First-principles data

At the r2SCAN level, TaRbF₆ (Fm3̄m, #225) shows a B_0 of 14 GPa.